Calculated properties

At the HSE06 on r²SCAN geometries level, a Zn atom (neighbours O at 1.96, 2.00, 2.01 and 2.06 Å; nearest metal In at 3.00 Å; 5.05 Å from the defect) at an O vacancy holding one H (charge 0; as H on metal; the missing O was bonded to 2 In and 1 Ga; nearest metals Ga at 1.9 Å, In at 2.3 Å, In at 2.4 Å, In at 2.9 Å and Ga at 3.2 Å) in amorphous InGaZnO4 of low density (5.24 g/cm³) (remark: a learned potential made the glass; this form is never the stable one in HSE06) shows a s-projected atomic spin population (PAW sphere) of 0.006 electrons, a spin-up minus spin-down p occupancy of the atom's PAW sphere of 0.005 electrons and a d-orbital spin population in the atom's PAW sphere of 0.002 electrons.

According to HSE06 on r²SCAN geometries, an In atom (neighbours O at 2.03, 2.08, 2.08 and 2.08 Å; nearest metal Zn at 3.02 Å; 2.51 Å from the defect) at an O vacancy with one H 4.0 Å away (charge 0; as H on metal; the missing O was bonded to 3 In and 1 Ga; the metals nearest to the vacant site are In at 1.8 Å, In at 1.9 Å, In at 2.5 Å, In at 3.3 Å and In at 3.4 Å) in amorphous 4:1:1 indium-gallium-zinc oxide (remark: a learned potential made the glass; it may ionize in a larger cell; this form is never the stable one in HSE06) has a s-projected atomic spin population (PAW sphere) of 0.002 electrons, a spin-up minus spin-down p occupancy of the atom's PAW sphere of -0.001 electrons and a d-orbital spin population in the atom's PAW sphere of 0.000 electrons.

At the LAK on r²SCAN geometries level, an O atom (neighbours Ga at 1.90 Å (which has 4 O), Ga at 1.91 Å (3 O), In at 2.08 Å (4 O); 2.65 Å from the defect) at an O vacancy holding one H (charge 0; as H on metal; the missing O was bonded to 3 Ga; nearest metals Ga at 1.8 Å, Ga at 2.1 Å, Ga at 2.3 Å, Zn at 2.8 Å and Ga at 3.1 Å) in amorphous 1:4:1 indium-gallium-zinc oxide (remark: a learned potential made the glass; this form is never the stable one in HSE06) shows a s-projected atomic spin population (PAW sphere) of 0.007 electrons and a spin-up minus spin-down p occupancy of the atom's PAW sphere of 0.042 electrons.

According to LAK on r²SCAN geometries, an In atom (neighbours O at 2.04, 2.05, 2.24, 2.28 and 2.56 Å; H at 1.97 Å; nearest metal Zn at 3.03 Å; 1.97 Å from the defect) at an O vacancy holding one H (charge 0; as H on metal; the missing O was bonded to 1 In, 2 Ga and 1 Zn; nearest metals Ga at 1.8 Å, In at 1.9 Å, Zn at 2.6 Å, Ga at 2.6 Å and In at 3.6 Å) in amorphous In-Ga-Zn oxide (In:Ga:Zn = 1:2:1) (remark: a learned potential made the glass; this form is never the stable one in HSE06) has a s-projected atomic spin population (PAW sphere) of 0.002 electrons, a spin-up minus spin-down p occupancy of the atom's PAW sphere of 0.009 electrons and a d-orbital spin population in the atom's PAW sphere of 0.004 electrons.

According to LAK on r²SCAN geometries, an In atom (neighbours O at 2.13, 2.13, 2.21, 2.22, 2.28 and 2.30 Å; nearest metal Zn at 2.87 Å; 4.97 Å from the defect) at an O vacancy with one H 2.0 Å away (charge 0; as H on metal; the missing O was bonded to 1 In, 1 Ga and 1 Zn; the metals nearest to the vacant site are Ga at 1.7 Å, In at 2.3 Å, Zn at 2.6 Å, Zn at 2.9 Å and Ga at 3.4 Å) in amorphous 2:1:1 indium-gallium-zinc oxide (remark: a learned potential made the glass; this form is never the stable one in HSE06) has a s-projected atomic spin population (PAW sphere) of 0.003 electrons, a spin-up minus spin-down p occupancy of the atom's PAW sphere of 0.002 electrons and a d-orbital spin population in the atom's PAW sphere of 0.001 electrons.

At the LAK on r²SCAN geometries level, an O atom (neighbours Ga at 1.84 Å (which has 4 O), Ga at 1.91 Å (5 O), Ga at 1.93 Å (3 O); 2.57 Å from the defect) at an O vacancy with one H 2.4 Å away (charge 0; as H on metal; the missing O was bonded to 2 In and 1 Ga; the metals nearest to the vacant site are Ga at 1.7 Å, In at 2.0 Å, In at 2.6 Å, In at 3.1 Å and Ga at 3.5 Å) in amorphous InGaO_x (In/Ga = 1/2) (remark: a learned potential made the glass; this form is never the stable one in HSE06) shows a s-projected atomic spin population (PAW sphere) of 0.007 electrons and a spin-up minus spin-down p occupancy of the atom's PAW sphere of 0.050 electrons.

At the r²SCAN level, an O atom (neighbours Ga at 1.86 Å (which has 4 O), Ga at 1.95 Å (5 O), Ga at 2.15 Å (5 O); 2.62 Å from the defect) at an O vacancy with one H 3.0 Å away (charge 0; as H on metal; the missing O was bonded to 3 Ga; the metals nearest to the vacant site are Ga at 1.2 Å, Ga at 1.8 Å, Ga at 2.5 Å, Ga at 3.1 Å and Ga at 3.2 Å) in amorphous Ga₂O₃ (remark: a learned potential made the glass; this form is never the stable one in HSE06) shows a s-projected atomic spin population (PAW sphere) of 0.006 electrons and a spin-up minus spin-down p occupancy of the atom's PAW sphere of 0.073 electrons.

At the HSE06 on r²SCAN geometries level, an In atom (neighbours O at 2.08, 2.10, 2.13, 2.19 and 2.31 Å; nearest metal Ga at 3.03 Å; 5.51 Å from the defect) at an O vacancy holding one H (charge 0; as H on metal; the missing O was bonded to 1 In and 2 Ga; nearest metals Ga at 1.8 Å, Ga at 2.0 Å, In at 2.5 Å, In at 2.6 Å and Ga at 3.5 Å) in amorphous 2:3:1 indium-gallium-zinc oxide (remark: a learned potential made the glass; it may ionize in a larger cell; this form is never the stable one in HSE06) shows a s-projected atomic spin population (PAW sphere) of 0.011 electrons, a spin-up minus spin-down p occupancy of the atom's PAW sphere of 0.002 electrons and a d-orbital spin population in the atom's PAW sphere of 0.000 electrons.

According to LAK on r²SCAN geometries, a Zn atom (neighbours O at 1.87, 1.91 and 2.06 Å; nearest metal Ga at 2.66 Å; 1.68 Å from the defect) at an O vacancy with one H 3.4 Å away (charge 0; as H on metal; the missing O was bonded to 1 Ga and 3 Zn; the metals nearest to the vacant site are Zn at 1.7 Å, Ga at 1.8 Å, Zn at 2.0 Å, In at 3.2 Å and Ga at 3.5 Å) in amorphous 3:2:1 indium-gallium-zinc oxide (remark: a learned potential made the glass; this form is never the stable one in HSE06) has a s-projected atomic spin population (PAW sphere) of 0.034 electrons, a spin-up minus spin-down p occupancy of the atom's PAW sphere of 0.050 electrons and a d-orbital spin population in the atom's PAW sphere of 0.020 electrons.

At the r²SCAN level, a Ga atom (neighbours O at 1.83, 1.88 and 1.90 Å; nearest metal Ga at 2.72 Å; 1.77 Å from the defect) with the most spin in its sphere at an O vacancy holding one H (charge 0; as H on metal; the missing O was bonded to 2 Ga and 2 Zn; nearest metals Ga at 1.8 Å, Ga at 2.0 Å, Zn at 2.1 Å, Zn at 2.7 Å and Zn at 2.8 Å) in amorphous GaZnO_x (Ga/Zn = 2/1) (remark: a learned potential made the glass; this form is never the stable one in HSE06) shows a s-projected atomic spin population (PAW sphere) of 0.149 electrons, a spin-up minus spin-down p occupancy of the atom's PAW sphere of 0.119 electrons and a d-orbital spin population in the atom's PAW sphere of 0.005 electrons.

According to LAK on r²SCAN geometries, an O atom (neighbours Ga at 1.88 Å (which has 4 O), Ga at 1.93 Å (3 O), Zn at 2.07 Å (4 O), Zn at 2.09 Å (4 O); 3.27 Å from the defect) at an O vacancy holding one H (charge 0; as H on metal; the missing O was bonded to 1 Ga and 2 Zn; nearest metals Ga at 1.8 Å, Zn at 1.9 Å, Zn at 1.9 Å, Zn at 3.2 Å and Zn at 3.3 Å) in amorphous Ga-Zn oxide (Ga:Zn = 1:5) (remark: a learned potential made the glass; it may ionize in a larger cell; this form is never the stable one in HSE06) has a s-projected atomic spin population (PAW sphere) of 0.010 electrons and a spin-up minus spin-down p occupancy of the atom's PAW sphere of 0.053 electrons.

According to LAK on r²SCAN geometries, an In atom (neighbours O at 2.05, 2.06, 2.10, 2.27 and 2.30 Å; nearest metal Ga at 2.90 Å; 3.81 Å from the defect) at an O vacancy (charge +1; the missing O was bonded to 1 In and 2 Ga; nearest metals Ga at 1.6 Å, In at 2.1 Å, Ga at 2.8 Å, In at 3.4 Å and Ga at 3.5 Å) in amorphous In-Ga oxide (In:Ga = 1:1) (remark: a learned potential made the glass) has a s-projected atomic spin population (PAW sphere) of 0.003 electrons, a spin-up minus spin-down p occupancy of the atom's PAW sphere of 0.001 electrons and a d-orbital spin population in the atom's PAW sphere of 0.000 electrons.

At the LAK on r²SCAN geometries level, an O atom (neighbours Zn at 1.88 Å (which has 3 O), Zn at 2.01 Å (4 O), Zn at 2.02 Å (4 O), Zn at 2.10 Å (4 O); 2.3 Å from the defect) at an O vacancy with one H 4.0 Å away (charge 0; as H on metal; the missing O was bonded to 4 Zn; the metals nearest to the vacant site are Zn at 1.7 Å, Zn at 1.9 Å, Zn at 2.0 Å, In at 2.5 Å and Zn at 3.2 Å) in amorphous In-Ga-Zn oxide (In:Ga:Zn = 5:1:6) (remark: a learned potential made the glass; it may ionize in a larger cell; this form is never the stable one in HSE06) shows a s-projected atomic spin population (PAW sphere) of 0.004 electrons and a spin-up minus spin-down p occupancy of the atom's PAW sphere of 0.060 electrons.

According to LAK on r²SCAN geometries, a Ga atom (neighbours O at 1.87, 1.91 and 1.91 Å; nearest metal Zn at 2.89 Å; 3.44 Å from the defect) with the most spin in its sphere at an O vacancy holding one H (charge 0; as H on metal; the missing O was bonded to 2 Ga and 1 Zn; nearest metals Ga at 1.5 Å, Zn at 2.0 Å, In at 3.0 Å, Zn at 3.2 Å and Zn at 3.3 Å) in amorphous 1:1:2 indium-gallium-zinc oxide (remark: a learned potential made the glass; this form is never the stable one in HSE06) has a s-projected atomic spin population (PAW sphere) of 0.175 electrons, a spin-up minus spin-down p occupancy of the atom's PAW sphere of 0.118 electrons and a d-orbital spin population in the atom's PAW sphere of 0.003 electrons.

At the LAK on r²SCAN geometries level, an In atom (neighbours O at 2.10, 2.14, 2.20, 2.23, 2.26 and 2.39 Å; nearest metal Zn at 2.89 Å; 5.44 Å from the defect) at an O vacancy holding one H (charge 0; as H on metal; the missing O was bonded to 1 In and 2 Zn; nearest metals Zn at 1.8 Å, Zn at 1.9 Å, In at 2.7 Å, Zn at 3.2 Å and Zn at 3.7 Å) in amorphous InZnO_x (In/Zn = 1/1) (remark: a learned potential made the glass; this form is never the stable one in HSE06) shows a s-projected atomic spin population (PAW sphere) of 0.001 electrons, a spin-up minus spin-down p occupancy of the atom's PAW sphere of 0.000 electrons and a d-orbital spin population in the atom's PAW sphere of 0.000 electrons.

According to r²SCAN, an O atom (neighbours Ga at 1.86 Å (which has 5 O), Ga at 1.87 Å (3 O), Ga at 1.87 Å (4 O); 2.99 Å from the defect) at an O vacancy with one H 2.3 Å away (charge 0; as H on metal; the missing O was bonded to 3 Ga; the metals nearest to the vacant site are Ga at 1.8 Å, Ga at 2.0 Å, Ga at 2.2 Å, Ga at 3.1 Å and Zn at 3.4 Å) in amorphous GaZnO_x (Ga/Zn = 5/1) (remark: a learned potential made the glass; this form is never the stable one in HSE06) has a s-projected atomic spin population (PAW sphere) of 0.006 electrons and a spin-up minus spin-down p occupancy of the atom's PAW sphere of 0.035 electrons.